Crystal; System; Method; Remark; Initial-state ΔBE(O 1s) vs. the O mean in the defect-free film [eV]; Initial-state oxygen 1s core-electron binding energy minus that of the same atom without the defect [eV]
amorphous In-Ga-Zn oxide (In:Ga:Zn = 1:4:1); "O atom (bonded to 1 In and 3 Ga; to 3 Ga without the defect; 3.89 Å from the defect) at an O vacancy (charge +2; the missing O was bonded to 1 In, 1 Ga and 1 Zn; nearest metals Ga at 2.0 Å, Zn at 2.3 Å, In at 2.8 Å, Ga at 3.1 Å and Zn at 3.1 Å)"; r2SCAN; "not checked against measurements; a learned potential made the glass; includes a lasting rearrangement of the glass; without the cell's charged background, about 0.2 eV higher per unit of positive charge; with the core hole its sign may differ"; 0.07; 0.10
a-Ga-Zn-O (cation ratio Ga:Zn = 1:5); "O atom (bonded to 1 Ga and 3 Zn; 2.82 Å from the defect) at interstitial H (charge -1; as H on metal; nearest metals Zn at 1.6 Å, Zn at 1.7 Å, Zn at 2.5 Å, Zn at 3.0 Å and Ga at 3.0 Å)"; r2SCAN; "not checked against measurements; a learned potential made the glass; usually not the lowest form at this charge; includes a lasting rearrangement of the glass; without the cell's charged background, about 0.2 eV higher per unit of positive charge; with the core hole its sign may differ"; 0.27; 0.39
InGaZnO4 (amorphous, low density, 5.24 g/cm³); "O atom (bonded to 1 Ga and 2 Zn; 2.75 Å from the defect) at an O vacancy with one H 2.4 Å away (charge -1; as H on metal; the missing O was bonded to 1 Ga and 2 Zn; the metals nearest to the vacant site are Zn at 1.5 Å, Ga at 1.6 Å, Zn at 1.6 Å, Zn at 3.5 Å and Ga at 3.6 Å)"; r2SCAN; "not checked against measurements; a learned potential made the glass; metals trap two of the electrons, and in HSE06 such forms are almost never as stable as charge +1; without the cell's charged background, about 0.2 eV higher per unit of positive charge; with the core hole its sign may differ"; -0.26; 0.11
amorphous mixed oxide of indium, gallium and zinc in the atomic proportions 2:3:1; "O atom (bonded to 2 In, 1 Ga and 1 Zn; to 2 In and 1 Zn without the defect; 3.63 Å from the defect) at interstitial H (charge +1; as a hydroxyl; nearest metals Ga at 2.5 Å, Zn at 2.6 Å, Zn at 2.8 Å, In at 2.9 Å and In at 2.9 Å)"; r2SCAN; "not checked against measurements; a learned potential made the glass; without the cell's charged background, about 0.2 eV higher per unit of positive charge; with the core hole its sign may differ"; 0.11; 0.30
a-In-Ga-O (cation ratio In:Ga = 1:5); "O atom (bonded to 3 Ga; 3.89 Å from the defect) at interstitial H (charge -1; as H on metal; nearest metals Ga at 1.6 Å, Ga at 2.9 Å, In at 3.4 Å, In at 3.4 Å and Ga at 3.5 Å)"; r2SCAN; "not checked against measurements; a learned potential made the glass; usually not the lowest form at this charge; without the cell's charged background, about 0.2 eV higher per unit of positive charge; with the core hole its sign may differ"; 0.36; 0.06
amorphous In-Ga-Zn oxide (In:Ga:Zn = 10:1:1); "O atom (bonded to 3 In and 1 Ga; 2.75 Å from the defect) at interstitial H (charge -1; as a hydroxyl; nearest metals Ga at 2.5 Å, In at 2.7 Å, In at 2.9 Å, In at 2.9 Å and In at 2.9 Å)"; r2SCAN; "not checked against measurements; a learned potential made the glass; metals trap two of the electrons, and in HSE06 such forms are almost never as stable as charge +1; without the cell's charged background, about 0.2 eV higher per unit of positive charge; with the core hole its sign may differ"; -0.08; -0.13
a-In-Ga-O (cation ratio In:Ga = 3:1); "O atom (bonded to 2 In and 1 Ga; 3.86 Å from the defect) at an O vacancy (charge +2; the missing O was bonded to 3 In and 1 Ga; nearest metals In at 2.1 Å, In at 2.2 Å, In at 2.6 Å, Ga at 2.6 Å and In at 3.6 Å)"; r2SCAN; "not checked against measurements; a learned potential made the glass; without the cell's charged background, about 0.2 eV higher per unit of positive charge; with the core hole its sign may differ"; 0.28; 0.01
amorphous In-Ga oxide (In:Ga = 2:1); "O atom (bonded to 3 In and 1 Ga; 3.57 Å from the defect) at two interstitial H from a split H2 (charge 0; as one H on metal and a hydroxyl; the metals nearest to either H are In at 1.7 Å, Ga at 2.5 Å, In at 2.7 Å, In at 2.8 Å and In at 3.0 Å)"; r2SCAN; "not checked against measurements; a learned potential made the glass; with the core hole its sign may differ"; 0.42; 0.20
amorphous mixed oxide of indium, gallium and zinc in the atomic proportions 1:2:1; "O atom (neighbours Ga at 1.85 Å (which has 4 O), Ga at 1.87 Å (4 O), Zn at 1.94 Å (3 O); 2.62 Å from the defect) at an O vacancy (charge 0; the missing O was bonded to 2 In, 1 Ga and 1 Zn; nearest metals Zn at 1.7 Å, In at 2.1 Å, In at 2.1 Å, Ga at 2.5 Å and In at 3.3 Å)"; r2SCAN; "not checked against measurements; a learned potential made the glass; with the core hole its sign may differ"; 0.20; 0.32
amorphous In-Ga-Zn oxide (In:Ga:Zn = 3:1:2); "O atom (bonded to 3 In and 1 Ga; 3.87 Å from the defect) at an O vacancy (charge +2; the missing O was bonded to 2 In, 1 Ga and 1 Zn; nearest metals In at 2.0 Å, Ga at 2.1 Å, In at 2.6 Å, Zn at 2.8 Å and Zn at 3.2 Å)"; r2SCAN; "not checked against measurements; a learned potential made the glass; includes a lasting rearrangement of the glass; without the cell's charged background, about 0.2 eV higher per unit of positive charge; with the core hole its sign may differ"; -0.01; 0.38
amorphous In-Ga-Zn oxide (In:Ga:Zn = 2:1:3); "O atom (bonded to 2 In and 2 Zn; 2.55 Å from the defect) at interstitial H (charge -1; as H on metal; nearest metals Ga at 1.6 Å, In at 1.9 Å, Zn at 2.7 Å, Zn at 3.0 Å and Ga at 3.2 Å)"; r2SCAN; "not checked against measurements; a learned potential made the glass; usually not the lowest form at this charge; without the cell's charged background, about 0.2 eV higher per unit of positive charge; with the core hole its sign may differ"; -0.28; -0.16
a-Ga-Zn-O (cation ratio Ga:Zn = 2:1); "O atom (bonded to 1 Ga and 2 Zn; 2.78 Å from the defect) at an O vacancy holding two H (charge +2; as one H on metal and a hydroxyl; the missing O was bonded to 2 Ga and 1 Zn; nearest metals Ga at 1.8 Å, Ga at 1.9 Å, Zn at 3.2 Å, Ga at 3.4 Å and Ga at 3.5 Å)"; r2SCAN; "not checked against measurements; a learned potential made the glass; without the cell's charged background, about 0.2 eV higher per unit of positive charge; with the core hole its sign may differ"; -0.68; 0.12
amorphous mixed oxide of indium, gallium and zinc in the atomic proportions 3:2:1; "O atom (bonded to 2 Ga and 1 Zn; 3.84 Å from the defect) at interstitial H (charge -1; as a hydroxyl; nearest metals Zn at 2.4 Å, Zn at 2.6 Å, Ga at 2.7 Å, In at 2.7 Å and In at 3.0 Å)"; r2SCAN; "not checked against measurements; a learned potential made the glass; metals trap two of the electrons, and in HSE06 such forms are almost never as stable as charge +1; includes a lasting rearrangement of the glass; without the cell's charged background, about 0.2 eV higher per unit of positive charge; with the core hole its sign may differ"; -0.15; -0.21
a-Ga-Zn-O (cation ratio Ga:Zn = 5:1); "O atom (bonded to 3 Ga; 3.25 Å from the defect) at interstitial H (charge -1; as a hydroxyl; nearest metals Zn at 2.3 Å, Ga at 2.3 Å, Ga at 2.4 Å, Ga at 2.7 Å and Ga at 3.0 Å)"; r2SCAN; "not checked against measurements; a learned potential made the glass; metals trap two of the electrons; includes a lasting rearrangement of the glass; without the cell's charged background, about 0.2 eV higher per unit of positive charge; with the core hole its sign may differ"; -0.46; -0.10
a-Ga-Zn-O (cation ratio Ga:Zn = 1:1); "O atom (bonded to 3 Ga; 2.73 Å from the defect) at interstitial H (charge -1; as H on metal; nearest metals Ga at 1.6 Å, Zn at 1.7 Å, Zn at 2.7 Å, Ga at 2.7 Å and Ga at 3.2 Å)"; r2SCAN; "not checked against measurements; a learned potential made the glass; usually not the lowest form at this charge; includes a lasting rearrangement of the glass; without the cell's charged background, about 0.2 eV higher per unit of positive charge; with the core hole its sign may differ"; 0.67; -0.12
a-In-Zn-O (cation ratio In:Zn = 1:2); "O atom (bonded to 1 In and 3 Zn; 3.08 Å from the defect) at an O vacancy with one H 3.9 Å away (charge -1; as H on metal; the missing O was bonded to 1 In and 3 Zn; the metals nearest to the vacant site are In at 1.7 Å, Zn at 1.8 Å, In at 2.4 Å, In at 2.5 Å and Zn at 3.2 Å)"; r2SCAN; "not checked against measurements; a learned potential made the glass; it may ionize in a larger cell; metals trap two of the electrons, and in HSE06 such forms are almost never as stable as charge +1; includes a lasting rearrangement of the glass; without the cell's charged background, about 0.2 eV higher per unit of positive charge; with the core hole its sign may differ"; 0.22; 0.31